Computed values

NiAs-type CuSn (strained +3% in shear between [0001] and [112̄0]) was studied in DFT (PBEsol), where its lowest optical phonon frequency at Γ (imaginary shown as negative) equals 107.2 cm^-1.
Within HSE06 hybrid DFT, tetragonal PdKRb₂Cl₂F₄ (I4/m) (remark: doubtful: the cell and its end members may not have kept one structure) is found to have a mixing enthalpy with respect to I4/m Rb₂KPdF₆ and I4/m Rb₂KPdCl₆ of 17.73 meV atom⁻¹.
Within DFT (PBEsol), Hf2PtSi2 (Immm) is found to have a DOS near E_F (about ±0.2 eV) of 0.495 states/eV per atom, a Hill-averaged shear modulus G_H of 103.8 GPa, a VRH Young's modulus of 262.6 GPa, a Poisson's ratio (Hill) of 0.264, a polycrystalline longitudinal sound velocity of 5.103 km/s and an isotropic aggregate V_S of 2.888 km/s.
trigonal TaZr₂C₃ (P3̄m1) was studied in r2SCAN meta-GGA, where its lowest optical phonon frequency at Γ (imaginary shown as negative) equals 107.6 cm^-1.
Within HSE06 hybrid DFT, Mg2GeO4 (Imma) (-1% uniaxial strain along [001]) is found to have a lowest optical phonon frequency at Γ (imaginary shown as negative) of 160.8 cm^-1.
Within DFT (PBEsol), orthorhombic ordered TiSi₀.₅Ge₁.₅ (Amm2) (in the unit cell of Mo₂SiGe₃) is found to have a bulk resistivity at room temperature of 24.7 uOhm cm.
monoclinic BiLaLi₂Se₃S (Pm) was studied in r2SCAN meta-GGA, where its average distance from Se to its 6 nearest neighbors equals 2.953 Å and its average distance from S to its 6 nearest neighbors equals 2.826 Å.
trigonal InLiCs₂F₆ (P3̄m1) was studied in DFT (PBEsol), where its lowest optical phonon frequency at Γ (imaginary shown as negative) equals 39.65 cm^-1.